First-principles data

Ge5S2Se3 (Immm) by DFT (PBEsol) → longest S–X distance (X = first-shell neighbor) 2.738 Å